First-principles data

[DFT-r2SCAN] Pt4Se3STe4, sheet (remark: doubtful: the cell and its end members may not have kept one structure): mixing enthalpy ΔH_mix with respect to PtSeTe and PtSTe in the same 2D structure = -1.421 meV/atom
[DFT-PBEsol] Pt4SeS3Te4, 2D form (remark: doubtful: the cell and its end members may not have kept one structure): mixing enthalpy ΔH_mix with respect to PtSeTe and PtSTe in the same 2D structure = -1.530 meV/atom